First-principles data

InN, Zn in an interstitial position ($\mathrm{Zn_{i}}$) by r2SCAN meta-GGA => Bader charge of the Zn atom in charge state +2 0.95 e
alpha-GeTe (R3m, No. 160), Zn in an interstitial position ($\mathrm{Zn_{i}}$) by r2SCAN+rVV10 => Bader charge of the Zn atom in charge state +2 0.51 e, Bader charge of the Zn atom in charge state 0 0.44 e
(110) facet of ZnF$_2$, top Zn atom (originally bonded to 5 F) carrying 2 I (the surface has 2 F fewer), in-plane supercell area: 1.65 nm2 by r2SCAN+rVV10 (remark: a state may be metastable) => atoms-in-molecules (AIM) Bader charge of Zn 1.34 e, summed ligand Bader charge -0.76 e, distance the Zn atom is displaced outwards 0.15 angstrom, shortest bond distance from the Zn atom to the surface 1.99 angstrom, number of bonds anchoring the zinc atom to the surface that remain 4
δ-ZnCl2(100), top Zn atom (originally bonded to 4 Cl) carrying 2 C2H5 (the surface has 2 Cl fewer), 1.82 nm² cell by r2SCAN+rVV10 (remark: a state may be metastable) => atoms-in-molecules (AIM) Bader charge of Zn 1.02 e, summed ligand Bader charge -0.73 e, distance the Zn atom is displaced outwards 0.24 angstrom, shortest bond distance from the Zn atom to the surface 2.31 angstrom, number of bonds anchoring the zinc atom to the surface that remain 2
unmodified (10$\bar{1}$0) surface of B4-type (wurtzite) ZnO, top Zn atom (originally bonded to 3 O) carrying 2 CF3COO (the surface has 2 H on its O atoms), in-plane supercell area: 1.34 nm2 by r2SCAN+rVV10 (remark: a state may be metastable) => atoms-in-molecules (AIM) Bader charge of Zn 1.37 e, summed ligand Bader charge -1.53 e, distance the Zn atom is displaced outwards 0.56 angstrom, shortest bond distance from the Zn atom to the surface 1.98 angstrom, number of bonds anchoring the zinc atom to the surface that remain 3
beta-MoSi$_2$, Zn in an interstitial position ($\mathrm{Zn_{i}}$) by r2SCAN meta-GGA (remark: may be far off, from a poor partition) => Bader charge of the Zn atom in charge state +2 -1.34 e, Bader charge of the Zn atom in charge state 0 -1.25 e
Al$_5$O$_{12}$Y$_3$ garnet, Zn substitutional on Y ($\mathrm{Zn_{Y}}$) by r2SCAN meta-GGA => Bader charge of the Zn atom in charge state -1 1.37 e
2H-MoS2 (P63/mmc), Zn on Mo's site by r2SCAN+rVV10 => Bader charge of the Zn atom in charge state 0 0.96 e, Bader charge of the Zn atom in charge state -1 0.97 e, Bader charge of the Zn atom in charge state -2 0.97 e
monoclinic HfO$_4$Zr (P2$_1$, No. 4), Zn substitutional on Hf ($\mathrm{Zn_{Hf}}$), atomically ordered alloy by r2SCAN meta-GGA (remark: this charge state isn't settled) => Bader charge of the Zn atom in charge state +1 1.42 e
tetragonal BaO$_3$Ti (P4mm, No. 99), Zn substitutional on Ba ($\mathrm{Zn_{Ba}}$) by r2SCAN meta-GGA (remark: the perfect host is probably unstable at 0 K; this charge state isn't settled) => Bader charge of the Zn atom in charge state +4 1.42 e
zinc-blende AlP, Zn in an interstitial position ($\mathrm{Zn_{i}}$) by r2SCAN meta-GGA (remark: this charge state isn't settled) => Bader charge of the Zn atom in charge state +2 0.68 e, Bader charge of the Zn atom in charge state 0 -0.17 e
wurtzite CdS, Zn substitutional on Cd ($\mathrm{Zn_{Cd}}$) by r2SCAN+rVV10 => Bader charge of the Zn atom in charge state 0 0.98 e
orthorhombic N$_5$Ta$_3$ (Cmcm, No. 63), Zn in an interstitial position ($\mathrm{Zn_{i}}$) by r2SCAN meta-GGA => Bader charge of the Zn atom in charge state +2 1.17 e
hexagonal La2O3 (P-3m1), interstitial Zn by r2SCAN meta-GGA => Bader charge of the Zn atom in charge state +2 1.19 e, Bader charge of the Zn atom in charge state 0 0.21 e, Bader charge of the Zn atom in charge state -3 -0.85 e, Bader charge of the Zn atom in charge state -4 -1.17 e
CuAu-I AlAs$_2$Ga, Zn in an interstitial position ($\mathrm{Zn_{i}}$), atomically ordered alloy by r2SCAN meta-GGA => Bader charge of the Zn atom in charge state +2 0.62 e, Bader charge of the Zn atom in charge state +1 0.36 e, Bader charge of the Zn atom in charge state 0 -0.08 e
YAl3N4 (Cm), Zn on Y's site, an ordered alloy by r2SCAN meta-GGA => Bader charge of the Zn atom in charge state +1 0.98 e, Bader charge of the Zn atom in charge state 0 1.07 e, Bader charge of the Zn atom in charge state -1 1.06 e
α-quartz SiO2 (P3221), Zn on Si's site by r2SCAN meta-GGA => Bader charge of the Zn atom in charge state -2 1.38 e
AlSb, Zn substitutional on Al ($\mathrm{Zn_{Al}}$) by r2SCAN+rVV10 => Bader charge of the Zn atom in charge state -1 0.35 e
4H-SiC (P63mc), Zn on C's site, on the 2b site with 4 Si neighbours at a mean 1.88 Å by r2SCAN meta-GGA => Bader charge of the Zn atom in charge state +4 0.17 e, Bader charge of the Zn atom in charge state +3 -0.22 e, Bader charge of the Zn atom in charge state -1 -0.94 e, Bader charge of the Zn atom in charge state -2 -1.06 e
ζ-Nb$_2$O$_5$, Zn in an interstitial position ($\mathrm{Zn_{i}}$) by r2SCAN meta-GGA => Bader charge of the Zn atom in charge state +2 1.38 e
ceria (CeO$_2$), Zn in an interstitial position ($\mathrm{Zn_{i}}$) by r2SCAN meta-GGA => Bader charge of the Zn atom in charge state +2 1.24 e
AlN, Zn substitutional on Al ($\mathrm{Zn_{Al}}$) by r2SCAN meta-GGA => Bader charge of the Zn atom in charge state -1 1.09 e
gamma-InSe, Zn in an interstitial position ($\mathrm{Zn_{i}}$) by r2SCAN+rVV10 => Bader charge of the Zn atom in charge state +2 0.88 e, Bader charge of the Zn atom in charge state +1 0.72 e, Bader charge of the Zn atom in charge state 0 0.51 e
tetragonal O$_2$Zr (P4$_2$/nmc, No. 137), Zn substitutional on Zr ($\mathrm{Zn_{Zr}}$) by r2SCAN meta-GGA => Bader charge of the Zn atom in charge state +3 1.50 e, Bader charge of the Zn atom in charge state 0 1.41 e, Bader charge of the Zn atom in charge state -2 1.38 e
LiNbO3-type LiO$_3$Ta, Zn in an interstitial position ($\mathrm{Zn_{i}}$) by r2SCAN meta-GGA (remark: the guest may have taken a host atom's site) => Bader charge of the Zn atom in charge state +2 1.38 e
alpha-AlF3 (R-3c), interstitial Zn by r2SCAN meta-GGA => Bader charge of the Zn atom in charge state +2 1.55 e, Bader charge of the Zn atom in charge state +1 0.92 e, Bader charge of the Zn atom in charge state 0 0.26 e
In4AsP3 (P-43m), interstitial Zn, an ordered alloy by r2SCAN+rVV10 => Bader charge of the Zn atom in charge state +2 0.70 e, Bader charge of the Zn atom in charge state +1 0.47 e
α-As$_2$Se$_3$, Zn substitutional on As ($\mathrm{Zn_{As}}$), 4e position, CN = 3 (Se), average neighbour distance 2.42 Å by r2SCAN+rVV10 => Bader charge of the Zn atom in charge state +3 0.83 e, Bader charge of the Zn atom in charge state +1 0.81 e, Bader charge of the Zn atom in charge state -1 0.78 e
GaN, Zn substitutional on Ga ($\mathrm{Zn_{Ga}}$) by r2SCAN meta-GGA => Bader charge of the Zn atom in charge state -1 1.12 e
H-terminated GaN(0001)-(2×2) with N adatoms, neutral Zn atom on Ga's site, 1.05 nm² simulation cell by r2SCAN+rVV10 (remark: includes a rearrangement of the surface; the polar slab has an unscreened field) => Bader charge of the Zn atom (in the top atomic layer (a site that bears an adatom)) 1.09 e
bare AlN(10$\bar{1}$0) surface, reaction Zn (adatom) + Al (top layer) → Zn (top layer) + Al (adatom) (incorporation of an adatom), 1.23 nm² simulation cell by r2SCAN+rVV10 => Bader charge of the Zn atom (as an adatom) -0.03 e, Bader charge of the Zn atom (in the top layer) 1.08 e
2H-MoSe$_2$ (P6$_3$/mmc, No. 194), Zn substitutional on Mo ($\mathrm{Zn_{Mo}}$) by r2SCAN+rVV10 (remark: this charge state isn't settled) => Bader charge of the Zn atom in charge state 0 0.81 e, Bader charge of the Zn atom in charge state -1 0.84 e